Computed values

monoclinic Al4Se3S3 (Cm, #8) (-1% uniaxial strain along [001]) was studied in revPBE0, where its calculated band gap equals 3.08 eV.

tetragonal MgAg2SnTe4 (I-4, #82) (+2.4% uniaxial strain along [100]) was studied in WC, where its volume equals 33.5 Å³/atom.

inverse perovskite Ti3InN (+4.5% uniaxial strain along [001]) was studied in DFT (LDA) (remark: doubtful), where its energy relative to the unstrained cell equals 5.687 meV/atom.

Within DFT-PBEsol, NbTiGe (P-62m) is found to have a calculated band gap of 0.00 eV.

InBiS3 (C2/m) was studied in DFT (LDA), where its volume equals 23.8 Å³/atom.

Within DFT-r2SCAN, rhombohedral InAl4P4Sb (R3m, #160) (-3% uniaxial strain along [11-20]) is found to have an energy relative to the unstrained cell of 7.762 meV/atom and a uniaxial stress, positive in tension of -3.627 GPa.

Within DFT-HSE06, hexagonal Hf3TiC2N2 (P-6m2, #187) is found to have a calculated band gap of 0.00 eV.

Y2TiNbGe2 (P-4m2) was studied in PET-OMat-S (machine-learned potential), where its lowest optical phonon at the zone centre (negative if imaginary) equals 103.1 cm⁻¹.

Within DFT-r2SCAN, cubic Zr3VO (Pm-3m, #221) is found to have a lowest optical phonon at the zone centre (negative if imaginary) of 154.4 cm⁻¹.

tetragonal Ca2CdZn2Te5 (I-4m2, #119) was studied in DFT-HSE06, where its formation energy equals -0.96 eV/atom.

Within PET-OMAD-S (machine-learned potential), orthorhombic MgZn3Se3Te (Pmm2, #25) is found to have a lowest optical phonon at the zone centre (negative if imaginary) of 45.34 cm⁻¹.

Ba2SrInN (P4/mmm) was studied in DFT-r2SCAN, where its formation energy equals -0.52 eV/atom.

Within DFT-r2SCAN, orthorhombic Ga2Al4Sb3As3 (Pmm2, #25) is found to have a formation energy of -0.37 eV/atom.

Pt4AsP6N (P1) was studied in DFT-r2SCAN, where its mean distance from As to its nearest neighbour equals 2.234 Å.

tetragonal TiCoAl (I4mm, #107) was studied in EAM (force field) (remark: doubtful: it relaxed to a cell whose proportions differ from the given one's by over 8%), where its lowest optical phonon at the zone centre (negative if imaginary) equals 176.2 cm⁻¹.

tetragonal CaPtGeH (P4/nmm, #129) was studied in rev-vdW-DF2, where its calculated band gap equals 0.00 eV.